Relaxed structures from a DFT study of the ligand transfer F* + Ga(NMe2)3 → NMe2* + GaF(NMe2)2, which hands NMe2 to a top In atom (originally bonded to 6 F) on InF3(01-12)

They can include metastable forms and reference structures, such as a clean host or a free molecule. Learned potentials proposed many of the starting structures, and made any amorphous part.

A slab (C6F72GaH18In24N3), relaxed in r2SCAN+rVV10 with the first 24 atoms held:
124
Lattice="11.4597 0 0 5.7299 10.2496 0 0 0 27.5" pbc="T T F"
F 4.925 1.24 6.003
F 10.655 1.24 6.003
F 7.801 6.435 6
F 13.531 6.436 6
F 10.554 8.828 6.565
F 16.284 8.828 6.565
F 7.689 9.105 6.56
F 13.419 9.105 6.56
F 5.389 3.709 6.727
F 11.118 3.709 6.727
F 2.524 3.971 6.723
F 8.254 3.971 6.723
In 0.406 0.037 7.272
In 6.136 0.037 7.272
F 1.966 1.437 7.312
F 7.696 1.437 7.312
In 3.796 2.465 7.317
In 9.526 2.465 7.317
In 6.662 5.218 7.319
In 12.392 5.218 7.319
F 4.825 6.239 7.313
F 10.555 6.239 7.314
In 9 7.645 7.278
In 14.73 7.645 7.277
F 4.715 0.987 8.476
F 10.463 0.998 8.483
F 7.577 6.702 8.47
F 13.283 6.715 8.467
F 15.355 8.38 9.122
F 6.761 9.565 9.128
F 12.496 9.567 9.111
F 3.707 3.376 9.177
F 9.498 3.361 9.195
F 6.607 4.328 9.193
F 12.346 4.286 9.182
F 9.631 8.322 9.154
F 2.984 0.901 10.513
F 5.85 6.806 10.517
F 8.755 0.879 10.63
F 5.992 1.781 10.602
F 14.553 5.916 10.595
F 11.581 6.732 10.591
F 11.681 1.744 10.74
F 8.803 5.915 10.687
In 4.116 2.552 11.046
In 6.937 0.004 11.076
In 9.83 2.592 11.111
In 6.924 5.135 11.107
In 12.727 5.075 11.071
In 9.819 7.645 11.148
In 15.523 7.676 11.094
In 6.965 10.23 11.104
F 13.649 8.468 11.455
F 8.038 3.476 11.605
F 5.086 4.299 11.564
F 8.009 8.522 11.611
F 10.855 9.38 11.571
F 16.628 9.353 11.606
F 2.34 3.412 11.712
F 10.933 4.248 11.709
F 4.408 1.702 12.911
F 7.042 0.641 13.048
F 13.064 5.793 12.992
F 7.154 5.998 13.003
F 4.426 6.894 12.998
F 1.575 0.596 13.068
F 9.917 1.968 13.084
F 10.049 7.026 13.135
F 6.455 3.506 13.663
F 14.854 9.231 13.683
F 12.139 3.234 14.29
F 3.763 4.169 14.41
F 12.094 8.431 14.644
In 5.002 2.492 14.732
F 8.99 4.222 14.733
In 13.314 4.86 14.818
F 6.28 8.657 14.834
F 9.133 9.194 14.779
In 7.105 5.104 14.87
In 4.383 7.819 14.861
In 13.332 10.045 14.868
In 10.255 2.622 15.028
In 1.756 0.155 15.07
In 10.263 7.447 15.158
F 11.213 0.797 15.262
F 3.169 1.739 15.322
F 11.457 5.689 15.306
F 8.464 1.566 15.437
F 14.276 6.562 15.483
F 5.889 0.812 15.568
F 5.54 6.264 15.608
F 8.371 6.554 15.635
F 6.107 3.688 16.124
F 14.737 9.088 16.184
F 13.337 3.75 16.65
F 10.495 7.871 17.066
N 10.662 2.837 17.196
N 1.669 0.519 17.258
H 11.103 4.923 17.319
H 5.536 9.742 17.314
H 9.798 0.91 17.513
H 9.395 4.517 17.499
H 3.682 1.14 17.56
H 6.959 8.729 17.623
H 9.185 9.632 17.565
Ga 12.525 2.368 17.674
C 10.413 4.199 17.74
C 6.507 9.71 17.802
C 3.018 0.337 17.871
C 9.763 1.91 17.937
H 8.732 2.265 17.879
H 10.526 4.186 18.828
H 13.416 4.858 18.796
H 6.369 9.818 18.882
H 2.939 0.351 18.961
H 10.055 1.878 18.993
N 12.952 2.891 19.376
C 13.398 4.232 19.687
H 2.954 4.228 20.11
H 1.08 1.048 20.305
H 12.739 4.713 20.425
C 1.476 2.037 20.538
H 2.482 1.898 20.968
H 12.304 2.459 21.334

A slab (C6F72GaH18In24N3), relaxed in r2SCAN+rVV10 with the first 24 atoms held:
124
Lattice="11.4597 0 0 5.7299 10.2496 0 0 0 27.5" pbc="T T F"
F 4.925 1.24 6.003
F 10.655 1.24 6.003
F 7.801 6.435 6
F 13.531 6.436 6
F 10.554 8.828 6.565
F 16.284 8.828 6.565
F 7.689 9.105 6.56
F 13.419 9.105 6.56
F 5.389 3.709 6.727
F 11.118 3.709 6.727
F 2.524 3.971 6.723
F 8.254 3.971 6.723
In 0.406 0.037 7.272
In 6.136 0.037 7.272
F 1.966 1.437 7.312
F 7.696 1.437 7.312
In 3.796 2.465 7.317
In 9.526 2.465 7.317
In 6.662 5.218 7.319
In 12.392 5.218 7.319
F 4.825 6.239 7.313
F 10.555 6.239 7.314
In 9 7.645 7.278
In 14.73 7.645 7.277
F 4.715 0.988 8.476
F 10.463 0.999 8.483
F 7.576 6.702 8.47
F 13.286 6.712 8.468
F 15.356 8.378 9.123
F 6.762 9.568 9.129
F 12.496 9.564 9.109
F 3.706 3.381 9.174
F 9.498 3.364 9.194
F 6.607 4.328 9.193
F 12.345 4.287 9.184
F 9.632 8.32 9.155
F 2.984 0.903 10.516
F 5.852 6.806 10.521
F 8.756 0.88 10.626
F 5.996 1.784 10.595
F 14.554 5.917 10.6
F 11.583 6.732 10.595
F 11.686 1.746 10.738
F 8.806 5.915 10.687
In 4.119 2.554 11.038
In 6.937 0.005 11.071
In 9.834 2.592 11.106
In 6.926 5.135 11.107
In 12.728 5.074 11.073
In 9.82 7.644 11.15
In 15.524 7.677 11.097
In 6.966 10.231 11.107
F 13.651 8.471 11.457
F 8.043 3.477 11.605
F 5.089 4.3 11.563
F 8.011 8.523 11.611
F 10.857 9.38 11.569
F 16.627 9.355 11.605
F 2.344 3.413 11.712
F 10.934 4.248 11.71
F 4.417 1.7 12.899
F 7.04 0.641 13.043
F 13.061 5.792 12.996
F 7.159 6 13.004
F 4.427 6.9 13.005
F 1.557 0.582 13.079
F 9.928 1.969 13.079
F 10.05 7.023 13.138
F 6.458 3.511 13.658
F 14.855 9.232 13.686
F 12.135 3.24 14.293
F 3.764 4.177 14.412
F 12.089 8.43 14.644
In 5.003 2.495 14.718
F 8.99 4.224 14.747
In 13.313 4.865 14.824
F 9.127 9.189 14.769
In 7.101 5.106 14.87
In 4.376 7.82 14.87
F 6.269 8.657 14.881
In 13.326 10.045 14.861
In 10.257 2.626 15.023
In 1.753 0.151 15.084
In 10.259 7.447 15.162
F 11.207 0.806 15.281
F 3.168 1.743 15.29
F 11.452 5.686 15.322
F 8.458 1.577 15.401
F 14.268 6.569 15.49
F 5.887 0.816 15.564
F 5.528 6.253 15.605
F 8.365 6.551 15.64
F 6.104 3.683 16.122
F 14.725 9.098 16.187
F 13.342 3.742 16.646
F 10.48 7.88 17.07
N 1.685 0.568 17.246
N 10.629 2.842 17.225
H 9.395 4.566 17.422
H 11.125 4.914 17.388
H 5.543 9.818 17.4
H 9.721 0.927 17.478
H 3.718 1.15 17.476
H 9.165 9.662 17.65
Ga 12.489 2.4 17.686
C 10.377 4.214 17.748
H 8.648 2.297 17.762
H 6.956 8.829 17.819
C 3.031 0.405 17.868
C 9.667 1.927 17.899
C 6.514 9.828 17.891
H 3.463 3.427 18.655
H 10.395 4.207 18.842
H 2.949 0.533 18.951
H 9.87 1.884 18.973
H 6.385 10.06 18.955
N 13.036 2.836 19.379
C 2.878 3.436 19.575
H 2.8 4.487 19.897
H 3.454 2.899 20.344
H 11.262 2.388 20.418
C 12.23 2.866 20.573
H 12.04 3.894 20.925
H 12.723 2.332 21.399

A slab (C6F72GaH18In24N3), relaxed in r2SCAN+rVV10 with the first 24 atoms held:
124
Lattice="11.4597 0 0 5.7299 10.2496 0 0 0 27.5" pbc="T T F"
F 4.925 1.24 6.003
F 10.655 1.24 6.003
F 7.801 6.435 6
F 13.531 6.436 6
F 10.554 8.828 6.565
F 16.284 8.828 6.565
F 7.689 9.105 6.56
F 13.419 9.105 6.56
F 5.389 3.709 6.727
F 11.118 3.709 6.727
F 2.524 3.971 6.723
F 8.254 3.971 6.723
In 0.406 0.037 7.272
In 6.136 0.037 7.272
F 1.966 1.437 7.312
F 7.696 1.437 7.312
In 3.796 2.465 7.317
In 9.526 2.465 7.317
In 6.662 5.218 7.319
In 12.392 5.218 7.319
F 4.825 6.239 7.313
F 10.555 6.239 7.314
In 9 7.645 7.278
In 14.73 7.645 7.277
F 4.724 0.994 8.481
F 10.451 0.998 8.48
F 7.565 6.714 8.467
F 13.301 6.702 8.469
F 9.645 8.355 9.124
F 15.355 8.376 9.125
F 12.486 9.539 9.102
F 3.696 3.361 9.186
F 9.485 3.352 9.198
F 6.618 4.3 9.179
F 12.35 4.283 9.182
F 6.756 9.637 9.165
F 11.571 6.724 10.519
F 5.834 6.762 10.501
F 3.003 0.875 10.59
F 8.731 0.866 10.608
F 5.971 1.765 10.638
F 8.811 5.876 10.616
F 14.538 5.908 10.625
F 11.697 1.733 10.758
In 4.098 2.561 11.065
In 9.834 2.557 11.099
In 6.942 5.112 11.084
In 12.698 5.083 11.077
In 9.799 7.624 11.086
In 15.529 7.662 11.091
In 12.652 10.228 11.057
In 6.975 10.23 11.201
F 7.95 8.43 11.489
F 13.654 8.457 11.46
F 8.055 3.459 11.63
F 5.094 4.301 11.553
F 10.865 9.322 11.583
F 16.617 9.337 11.624
F 2.327 3.437 11.73
F 10.908 4.235 11.678
F 4.361 1.728 12.946
F 7.028 0.587 13.038
F 13.019 5.878 12.991
F 7.216 5.973 12.983
F 10.145 6.832 12.996
F 4.463 6.901 13.009
F 9.949 1.841 13.052
F 1.492 0.529 13.191
F 6.401 3.486 13.634
F 14.846 9.188 13.699
F 9.043 9.123 13.926
F 11.971 3.486 14.199
F 3.625 4.147 14.496
F 9.009 4.119 14.666
In 4.959 2.525 14.755
In 7.148 5.03 14.825
In 13.202 4.996 14.841
F 11.977 8.492 14.827
In 10.078 7.587 14.913
In 4.427 7.809 14.877
In 13.329 10.033 14.858
In 10.297 2.511 14.981
F 6.323 8.616 15.063
In 7.738 10.201 15.217
F 11.501 0.868 15.354
F 8.496 1.521 15.41
F 3.241 1.642 15.435
F 11.406 6.006 15.453
F 5.554 6.182 15.524
F 14.274 6.614 15.514
F 5.917 0.851 15.557
F 8.437 6.453 15.6
F 6.144 3.664 16.12
F 14.757 9.097 16.183
F 9.262 8.831 16.347
F 13.191 3.776 16.59
N 10.552 2.774 17.164
H 10.818 4.882 17.189
N 1.726 0.608 17.428
H 9.152 4.339 17.431
H 5.67 9.711 17.432
H 9.817 0.801 17.502
Ga 12.424 2.411 17.671
C 10.199 4.124 17.66
H 3.658 1.401 17.808
H 8.651 2.087 17.818
C 9.702 1.805 17.904
H 7.127 8.834 17.934
C 6.597 9.789 17.997
H 9.223 9.92 18.132
C 2.996 0.635 18.206
H 13.281 5.013 18.622
H 10.335 4.17 18.745
H 9.972 1.813 18.968
H 6.358 9.97 19.05
H 2.795 0.862 19.256
N 12.777 3.106 19.342
C 13.103 4.495 19.563
H 12.3 5.03 20.099
H 14.014 4.595 20.172
H 0.806 1.362 20.404
C 12.545 2.403 20.578
H 1.98 2.399 21.222
H 11.732 2.861 21.168

A slab (C2F71H6In24N), relaxed in r2SCAN+rVV10 with the first 24 atoms held:
104
Lattice="11.4597 0 0 5.7299 10.2496 0 0 0 27.5" pbc="T T F"
F 4.925 1.24 6.003
F 10.655 1.24 6.003
F 7.801 6.435 6
F 13.531 6.436 6
F 10.554 8.828 6.565
F 16.284 8.828 6.565
F 7.689 9.105 6.56
F 13.419 9.105 6.56
F 5.389 3.709 6.727
F 11.118 3.709 6.727
F 2.524 3.971 6.723
F 8.254 3.971 6.723
In 0.406 0.037 7.272
In 6.136 0.037 7.272
F 1.966 1.437 7.312
F 7.696 1.437 7.312
In 3.796 2.465 7.317
In 9.526 2.465 7.317
In 6.662 5.218 7.319
In 12.392 5.218 7.319
F 4.825 6.239 7.313
F 10.555 6.239 7.314
In 9 7.645 7.278
In 14.73 7.645 7.277
F 4.725 0.997 8.48
F 10.479 1.039 8.499
F 7.557 6.715 8.463
F 13.302 6.683 8.479
F 9.504 3.443 9.149
F 12.347 4.201 9.134
F 15.39 8.356 9.113
F 12.491 9.569 9.115
F 3.687 3.336 9.212
F 6.632 4.308 9.196
F 9.615 8.331 9.154
F 6.774 9.63 9.16
F 8.731 0.906 10.512
F 14.606 5.88 10.541
F 11.542 6.683 10.451
F 3.027 0.885 10.622
F 8.83 5.893 10.638
F 5.902 6.768 10.578
F 5.989 1.775 10.661
F 11.783 1.751 10.691
In 9.9 2.555 10.97
In 12.742 5.084 10.952
In 4.121 2.563 11.107
In 6.987 5.079 11.117
In 9.832 7.628 11.14
In 15.559 7.644 11.087
In 12.691 10.245 11.092
In 6.996 10.223 11.194
F 13.687 8.455 11.405
F 5.141 4.286 11.605
F 8.021 8.491 11.631
F 10.893 9.342 11.576
F 16.629 9.35 11.568
F 8.164 3.451 11.652
F 11.01 4.17 11.697
F 2.372 3.51 11.789
F 12.998 5.992 12.807
F 10.075 1.694 12.869
F 4.38 1.761 13.002
F 7.278 5.899 13.019
F 4.339 6.821 12.994
F 7.141 0.646 13.05
F 10.141 6.855 13.054
F 1.523 0.642 13.179
F 6.486 3.451 13.732
F 14.913 9.244 13.671
F 12.222 8.344 14.269
F 9.293 9.184 14.268
F 12.153 3.366 14.389
F 3.627 4.112 14.539
F 6.173 8.814 14.524
In 13.28 5.072 14.578
In 10.359 2.364 14.747
In 4.993 2.498 14.842
In 4.435 7.806 14.838
F 9.134 3.993 14.867
In 7.263 5.023 14.898
In 13.335 9.948 14.875
In 10.356 7.552 15.025
In 7.678 10.226 15.147
F 11.538 5.777 15.386
F 8.704 1.384 15.467
F 5.706 6.29 15.486
F 8.587 6.475 15.541
F 14.358 6.523 15.495
F 5.996 0.822 15.558
F 3.252 1.66 15.554
F 11.595 1.13 15.742
F 6.147 3.721 16.164
F 14.72 8.984 16.16
F 10.994 8.334 16.707
H 6.175 8.223 17.01
N 7.916 9.391 17.024
H 3.988 0.126 17.458
C 6.751 8.857 17.69
C 8.811 10.041 17.959
H 6.075 9.621 18.102
H 2.62 0.647 18.478
H 7.072 8.221 18.526
H 9.112 9.315 18.725

A slab (C6F72GaH18In24N3), relaxed in r2SCAN+rVV10 with the first 24 atoms held:
124
Lattice="11.4597 0 0 5.7299 10.2496 0 0 0 27.5" pbc="T T F"
F 4.925 1.24 6.003
F 10.655 1.24 6.003
F 7.801 6.435 6
F 13.531 6.436 6
F 10.554 8.828 6.565
F 16.284 8.828 6.565
F 7.689 9.105 6.56
F 13.419 9.105 6.56
F 5.389 3.709 6.727
F 11.118 3.709 6.727
F 2.524 3.971 6.723
F 8.254 3.971 6.723
In 0.406 0.037 7.272
In 6.136 0.037 7.272
F 1.966 1.437 7.312
F 7.696 1.437 7.312
In 3.796 2.465 7.317
In 9.526 2.465 7.317
In 6.662 5.218 7.319
In 12.392 5.218 7.319
F 4.825 6.239 7.313
F 10.555 6.239 7.314
In 9 7.645 7.278
In 14.73 7.645 7.277
F 4.715 0.987 8.475
F 10.462 0.997 8.483
F 7.577 6.702 8.47
F 13.283 6.715 8.467
F 15.355 8.38 9.122
F 6.761 9.565 9.128
F 12.496 9.567 9.111
F 3.707 3.376 9.177
F 9.498 3.361 9.195
F 6.607 4.327 9.192
F 12.346 4.286 9.182
F 9.631 8.322 9.153
F 2.983 0.901 10.512
F 5.85 6.805 10.516
F 8.755 0.878 10.628
F 5.992 1.781 10.602
F 14.553 5.916 10.594
F 11.581 6.731 10.59
F 11.681 1.744 10.74
F 8.803 5.915 10.687
In 4.116 2.552 11.046
In 6.937 0.004 11.076
In 9.83 2.592 11.11
In 6.923 5.135 11.107
In 12.726 5.075 11.071
In 9.819 7.644 11.147
In 15.523 7.676 11.094
In 6.965 10.23 11.104
F 13.649 8.468 11.455
F 8.038 3.476 11.604
F 5.086 4.299 11.563
F 8.009 8.522 11.61
F 10.855 9.38 11.57
F 16.627 9.353 11.605
F 2.339 3.412 11.711
F 10.933 4.248 11.709
F 4.409 1.701 12.911
F 7.043 0.64 13.048
F 13.063 5.793 12.992
F 7.155 5.998 13.003
F 4.426 6.894 12.998
F 1.574 0.596 13.068
F 9.917 1.967 13.084
F 10.049 7.025 13.134
F 6.455 3.506 13.662
F 14.855 9.231 13.683
F 12.138 3.235 14.289
F 3.762 4.168 14.409
F 12.094 8.43 14.642
In 5.002 2.492 14.731
F 8.99 4.221 14.731
In 13.314 4.86 14.818
F 6.28 8.657 14.834
F 9.132 9.193 14.777
In 7.105 5.103 14.87
In 4.383 7.818 14.861
In 13.332 10.044 14.867
In 10.255 2.621 15.028
In 1.756 0.154 15.07
In 10.263 7.447 15.157
F 11.213 0.796 15.262
F 3.17 1.738 15.321
F 11.457 5.689 15.306
F 8.464 1.566 15.436
F 14.276 6.561 15.483
F 5.889 0.812 15.567
F 5.541 6.263 15.608
F 8.371 6.552 15.635
F 6.11 3.685 16.123
F 14.737 9.087 16.184
F 13.336 3.748 16.649
F 10.495 7.874 17.065
N 10.661 2.835 17.196
N 1.669 0.52 17.258
H 11.102 4.922 17.32
H 5.538 9.74 17.317
H 9.799 0.908 17.512
H 9.393 4.516 17.497
H 3.679 1.149 17.565
H 6.963 8.728 17.621
H 9.191 9.64 17.56
Ga 12.524 2.367 17.675
C 10.411 4.198 17.74
C 6.51 9.708 17.803
C 3.019 0.341 17.871
C 9.763 1.908 17.936
H 8.731 2.262 17.878
H 10.523 4.184 18.828
H 13.415 4.858 18.795
H 6.375 9.815 18.883
H 2.939 0.348 18.96
H 10.055 1.876 18.993
N 12.946 2.892 19.377
C 13.405 4.23 19.685
H 2.967 4.22 20.094
H 1.071 1.051 20.308
H 12.759 4.713 20.433
C 1.477 2.037 20.538
H 2.485 1.891 20.96
H 12.314 2.463 21.34

A slab (C6F72GaH18In24N3), relaxed in r2SCAN+rVV10 with the first 24 atoms held:
124
Lattice="11.4597 0 0 5.7299 10.2496 0 0 0 27.5" pbc="T T F"
F 4.925 1.24 6.003
F 10.655 1.24 6.003
F 7.801 6.435 6
F 13.531 6.436 6
F 10.554 8.828 6.565
F 16.284 8.828 6.565
F 7.689 9.105 6.56
F 13.419 9.105 6.56
F 5.389 3.709 6.727
F 11.118 3.709 6.727
F 2.524 3.971 6.723
F 8.254 3.971 6.723
In 0.406 0.037 7.272
In 6.136 0.037 7.272
F 1.966 1.437 7.312
F 7.696 1.437 7.312
In 3.796 2.465 7.317
In 9.526 2.465 7.317
In 6.662 5.218 7.319
In 12.392 5.218 7.319
F 4.825 6.239 7.313
F 10.555 6.239 7.314
In 9 7.645 7.278
In 14.73 7.645 7.277
F 4.715 0.988 8.476
F 10.461 0.997 8.482
F 7.576 6.703 8.47
F 13.283 6.715 8.467
F 15.354 8.379 9.123
F 6.76 9.564 9.127
F 12.495 9.565 9.111
F 3.705 3.378 9.175
F 9.496 3.361 9.195
F 6.607 4.328 9.193
F 12.343 4.289 9.185
F 9.631 8.321 9.154
F 2.982 0.9 10.512
F 5.849 6.805 10.519
F 8.753 0.878 10.627
F 5.992 1.782 10.6
F 14.548 5.916 10.601
F 11.58 6.73 10.598
F 11.68 1.745 10.735
F 8.801 5.914 10.687
In 4.115 2.551 11.041
In 6.935 0.003 11.075
In 9.829 2.591 11.11
In 6.922 5.134 11.108
In 12.724 5.072 11.077
In 9.816 7.644 11.149
In 15.521 7.675 11.096
In 6.962 10.231 11.102
F 13.648 8.469 11.458
F 8.038 3.476 11.607
F 5.083 4.3 11.56
F 8.007 8.525 11.612
F 10.853 9.38 11.571
F 16.624 9.354 11.604
F 2.338 3.408 11.711
F 10.931 4.244 11.715
F 4.41 1.702 12.905
F 7.042 0.643 13.046
F 13.059 5.781 13.003
F 7.154 6.002 13.002
F 4.422 6.896 13.002
F 1.555 0.601 13.067
F 9.92 1.962 13.083
F 10.044 7.021 13.135
F 6.448 3.514 13.659
F 14.851 9.233 13.686
F 12.132 3.235 14.32
F 3.757 4.177 14.426
F 12.089 8.429 14.633
In 4.998 2.495 14.725
F 8.987 4.22 14.726
In 13.308 4.864 14.837
F 6.275 8.656 14.846
F 9.121 9.198 14.754
In 7.103 5.106 14.869
In 4.378 7.821 14.865
In 13.323 10.043 14.866
In 10.242 2.613 15.029
In 1.747 0.159 15.068
In 10.254 7.458 15.155
F 11.197 0.79 15.273
F 3.157 1.751 15.299
F 11.456 5.705 15.321
F 8.445 1.57 15.431
F 14.273 6.565 15.495
F 5.877 0.811 15.561
F 5.536 6.262 15.608
F 8.371 6.551 15.639
F 6.11 3.683 16.121
F 14.726 9.091 16.186
F 13.328 3.755 16.682
F 10.475 7.919 17.056
N 1.675 0.545 17.245
N 10.63 2.835 17.205
H 11.045 4.927 17.302
H 5.567 9.727 17.356
H 9.794 0.898 17.534
H 3.664 1.241 17.535
H 9.34 4.5 17.483
H 9.228 9.726 17.582
Ga 12.488 2.383 17.684
C 10.362 4.201 17.732
H 7.019 8.755 17.67
H 8.69 2.239 17.837
C 6.547 9.73 17.83
C 3.027 0.423 17.864
C 9.725 1.906 17.935
H 10.479 4.204 18.819
H 13.996 4.562 18.858
H 6.428 9.868 18.908
H 2.94 0.461 18.953
H 9.981 1.904 19.001
N 12.859 2.885 19.417
C 2.407 3.886 19.702
H 3.39 3.443 19.935
H 11.851 1.283 20.342
C 1.186 2.005 20.542
H 13.568 4.487 20.572
H 2.087 1.437 20.834
H 12.34 2.583 21.426

A slab (C6F72GaH18In24N3), relaxed in r2SCAN+rVV10 with the first 24 atoms held:
124
Lattice="11.4597 0 0 5.7299 10.2496 0 0 0 27.5" pbc="T T F"
F 4.925 1.24 6.003
F 10.655 1.24 6.003
F 7.801 6.435 6
F 13.531 6.436 6
F 10.554 8.828 6.565
F 16.284 8.828 6.565
F 7.689 9.105 6.56
F 13.419 9.105 6.56
F 5.389 3.709 6.727
F 11.118 3.709 6.727
F 2.524 3.971 6.723
F 8.254 3.971 6.723
In 0.406 0.037 7.272
In 6.136 0.037 7.272
F 1.966 1.437 7.312
F 7.696 1.437 7.312
In 3.796 2.465 7.317
In 9.526 2.465 7.317
In 6.662 5.218 7.319
In 12.392 5.218 7.319
F 4.825 6.239 7.313
F 10.555 6.239 7.314
In 9 7.645 7.278
In 14.73 7.645 7.277
F 4.706 0.973 8.47
F 10.48 1.014 8.49
F 7.564 6.737 8.46
F 13.294 6.716 8.461
F 9.61 8.438 9.099
F 15.37 8.381 9.112
F 6.768 9.597 9.15
F 12.474 9.556 9.118
F 3.737 3.337 9.202
F 9.428 3.329 9.2
F 12.368 4.262 9.162
F 6.581 4.397 9.245
F 11.546 6.714 10.403
F 8.736 0.837 10.6
F 2.994 0.864 10.61
F 5.945 1.745 10.639
F 14.526 5.881 10.574
F 5.857 6.776 10.616
F 8.722 5.92 10.669
F 11.665 1.726 10.801
In 9.8 7.64 10.996
In 4.091 2.546 11.104
In 9.793 2.547 11.105
In 12.668 5.087 11.057
In 15.495 7.643 11.062
In 12.651 10.231 11.088
In 6.907 5.098 11.236
In 6.949 10.207 11.154
F 13.619 8.434 11.436
F 10.808 4.296 11.525
F 8.03 8.502 11.634
F 10.87 9.315 11.611
F 16.599 9.318 11.576
F 2.313 3.442 11.668
F 8.007 3.409 11.672
F 5.095 4.237 11.724
F 10.237 6.864 12.868
F 7.087 0.723 13.029
F 4.37 1.783 13.028
F 12.969 5.895 12.958
F 4.265 6.799 12.955
F 1.511 0.551 13.137
F 9.88 1.85 13.088
F 7.127 5.805 13.191
F 14.853 9.275 13.627
F 12.018 3.448 13.66
F 6.538 3.441 14.057
F 9.382 9.405 14.265
F 6.028 8.73 14.528
F 3.408 3.979 14.608
F 12.227 8.626 14.63
In 10.389 7.679 14.727
In 13.038 4.878 14.779
In 15.681 7.735 14.784
In 7.774 0.028 14.851
In 4.867 2.491 14.906
In 10.535 2.665 14.885
F 9.153 4.21 14.87
F 8.434 7.022 15.137
In 7.567 10.068 15.065
In 7.207 5.113 15.209
F 11.384 6.006 15.346
F 14.169 6.46 15.493
F 6.085 0.932 15.644
F 11.659 1.063 15.556
F 3.176 1.428 15.589
F 5.499 6.334 15.592
F 8.909 1.575 15.661
F 14.682 9.046 16.13
F 11.937 3.669 16.166
F 5.691 3.712 16.349
F 10.139 8.01 16.792
H 9.857 5.027 17.069
H 5.692 8.081 17.051
N 7.494 9.193 17.13
H 16.908 9.834 17.229
N 7.83 5.653 17.302
C 6.071 8.988 17.518
H 8.736 3.757 17.617
Ga 8.484 7.532 17.571
C 8.995 4.817 17.703
H 3.38 0.162 17.777
H 1.795 0.962 17.799
C 2.322 0.024 17.994
H 5.848 5.933 18.015
C 6.759 5.41 18.302
H 6.53 4.346 18.351
H 5.998 8.865 18.603
H 9.259 5.026 18.744
H 11.048 7.249 18.855
H 7.941 10.013 19.048
H 7.094 5.746 19.287
N 9.035 7.599 19.344
C 10.414 7.406 19.727
H 7.14 7.935 20.196
H 10.81 8.28 20.27
H 10.535 6.536 20.394
C 8.183 7.792 20.487
H 8.481 8.676 21.077
H 8.209 6.932 21.179

A slab (C2F71H6In24N), relaxed in r2SCAN+rVV10 with the first 24 atoms held:
104
Lattice="11.4597 0 0 5.7299 10.2496 0 0 0 27.5" pbc="T T F"
F 4.925 1.24 6.003
F 10.655 1.24 6.003
F 7.801 6.435 6
F 13.531 6.436 6
F 10.554 8.828 6.565
F 16.284 8.828 6.565
F 7.689 9.105 6.56
F 13.419 9.105 6.56
F 5.389 3.709 6.727
F 11.118 3.709 6.727
F 2.524 3.971 6.723
F 8.254 3.971 6.723
In 0.406 0.037 7.272
In 6.136 0.037 7.272
F 1.966 1.437 7.312
F 7.696 1.437 7.312
In 3.796 2.465 7.317
In 9.526 2.465 7.317
In 6.662 5.218 7.319
In 12.392 5.218 7.319
F 4.825 6.239 7.313
F 10.555 6.239 7.314
In 9 7.645 7.278
In 14.73 7.645 7.277
F 4.731 0.998 8.486
F 10.465 1.002 8.484
F 7.563 6.709 8.466
F 13.283 6.723 8.462
F 9.616 8.353 9.141
F 15.362 8.376 9.12
F 6.765 9.6 9.142
F 12.502 9.576 9.113
F 3.712 3.349 9.19
F 9.448 3.336 9.203
F 6.622 4.289 9.178
F 12.343 4.305 9.187
F 5.84 6.767 10.503
F 11.564 6.763 10.539
F 2.995 0.872 10.608
F 8.744 0.87 10.611
F 8.791 5.922 10.638
F 14.517 5.906 10.603
F 5.966 1.768 10.703
F 11.689 1.755 10.743
In 4.092 2.561 11.084
In 9.824 2.564 11.112
In 6.939 5.106 11.074
In 12.672 5.105 11.094
In 15.518 7.646 11.08
In 9.796 7.657 11.123
In 6.943 10.23 11.139
In 12.673 10.234 11.086
F 13.652 8.451 11.456
F 5.091 4.304 11.557
F 10.824 4.306 11.585
F 7.943 8.47 11.554
F 16.599 9.336 11.589
F 10.864 9.373 11.556
F 2.318 3.453 11.672
F 8.052 3.462 11.677
F 4.241 1.818 13.033
F 7.222 5.901 12.987
F 12.98 5.912 13.004
F 4.413 6.838 12.978
F 1.384 0.594 13.137
F 7.113 0.617 13.067
F 9.979 1.81 13.068
F 10.154 6.948 13.06
F 6.322 3.448 13.679
F 12.051 3.474 13.729
F 14.851 9.173 13.691
F 9.265 9.327 13.808
F 3.342 4.03 14.787
In 7.207 4.936 14.822
F 6.142 8.757 14.838
In 10.621 2.532 14.912
In 4.852 2.578 14.858
F 9.039 3.9 14.853
In 12.932 4.992 14.864
In 4.337 7.71 14.857
In 13.487 10.164 14.912
In 10.06 7.769 14.981
F 11.945 8.768 14.994
In 7.749 10.146 15.006
F 8.5 6.388 15.422
F 5.646 6.228 15.468
F 11.354 6.225 15.49
F 14.209 6.491 15.497
F 6.197 1.137 15.587
F 9.06 1.358 15.647
F 3.277 1.497 15.63
F 11.892 1.081 15.688
F 6.048 3.764 16.158
F 11.817 3.757 16.193
F 14.714 8.962 16.186
N 8.874 8.923 16.492
H 7.173 7.689 16.809
H 10.565 10.184 16.765
C 7.947 8.187 17.38
C 9.811 9.674 17.356
H 3.549 0.167 17.959
H 8.485 7.439 17.97
H 10.309 8.977 18.04
H 7.482 8.895 18.075
